Calculated properties

Formula	Symmetry	Functional	Result
monoclinic Ni6Rh2Zn	C2/m	r²SCAN	elastic constant (C46) 7.5 GPa
monoclinic Ta4CS5	C2/m	r²SCAN	reflectance (450 nm) 44 %; reflectance (550 nm) 46 %; reflectance (633 nm) 46 %; reflectance (650 nm) 46 %
tetragonal SrMgZn2Ga	I4mm	r²SCAN	field gradient Vzz (Sr) 1.39 ×10²¹ V/m²; field gradient's asymmetry (Sr) 0.00; quadrupole coupling size (Sr) 10.3 MHz; highest NQR line (Sr) 1.71 MHz; field gradient Vzz (Mg) -0.31 ×10²¹ V/m²; field gradient's asymmetry (Mg) 0.00
Sc3FeC3	Cmcm	r²SCAN	magnetic moment 0.0 μB per atom
hexagonal LaPtGa	P-6m2	r²SCAN	wavelength (dip in reflectance) 520 nm; reflectance (dip in reflectance) 40 %
tetragonal Y3Cu2Au	P4/mmm	r²SCAN	field gradient Vzz (Cu) 0.50 ×10²¹ V/m²; field gradient's asymmetry (Cu) 0.00; quadrupole coupling size (Cu) 2.68 MHz; highest NQR line (Cu) 1.34 MHz
monoclinic Na2Pd2USe4	C2/m	r²SCAN	states at Fermi level with spin-orbit coupling 0.31 per eV per atom
AgPb3Br6Cl2	C2/m	HSE06	calculated gap of one spin 3.64 eV
monoclinic Ba3Sr2Ca8	C2/m	r²SCAN	volume 51 Å³ per atom
Sr4InP	P4/mmm	r²SCAN	states at the Fermi level 0.45 per eV per atom
rhombohedral CeAg3I8	R-3m	r²SCAN+rVV10	formation energy -0.7 eV per atom
monoclinic NaTiI4	P2/m	r²SCAN+U+rVV10	volume 36 Å³ per atom
Sr2RuZnN	P4/mmm	r²SCAN	volume 22 Å³ per atom
hexagonal Pt3Ga2	P63/mmc	r²SCAN	nearest neighbours (Pt–Ga) 2.54 Å
Ca3Mg2V3O12	I41/acd	r²SCAN+U	gap slope with pressure -13.3 meV/GPa; calculated gap slope with log volume 1.55 eV; calculated least direct gap slope with log volume 1.55 eV; log moment slope with log volume 0.12; hydrostatic bulk modulus 117 GPa
TiCoCuSn	F-43m	r²SCAN	mean Bader charge (Ti) 1.31 e; mean Bader charge (Co) -0.80 e; mean Bader charge (Cu) -0.40 e; mean Bader charge (Sn) -0.10 e